DFT results

We ran DFT-r2SCAN on CaAg6Ge2 [P4/mmm] (+2% equibiaxial strain in (001), other strain components zero) and found that its density of states within about 0.2 eV of the Fermi energy is 0.264 states/eV per atom, its E_strained − E_unstrained is 7.695 meV/atom and its ⟨σ∥⟩ (tension positive) is 3.030 GPa.

We ran DFT-r2SCAN on Zr4MoN5 [R-3m] and found that its density of states within about 0.2 eV of the Fermi energy is 0.451 states/eV per atom.